HSE06 + one-dimensional multiphonon theory predicts that gallium-site manganese (Mn_Ga) in gallium mononitride (total magnetic moment 3 μB for q = +1 and 4 μB for q = 0) (remark: from an extrapolated curve; such values missed their lab check badly, and real capture can be far faster) has a direct multiphonon capture cross-section at 300 K (hole capture at charge 0) of 1.4e-14 cm², a direct multiphonon capture cross-section at 150 K (hole capture at charge 0) of 1.7e-14 cm², a direct multiphonon capture cross-section at 450 K (hole capture at charge 0) of 1.3e-14 cm², a direct multiphonon capture coefficient at 300 K (hole capture at charge 0) of 1.4e-07 cm³/s and an activation energy of the capture cross-section near 300 K (hole capture at charge 0) of -0.01 eV.